Hg1 Mn1 Se2 in #166
functional: r2SCAN+rVV10
NN Mn–Se separation: 2.48 Å
NN Hg–Se separation: 3.52 Å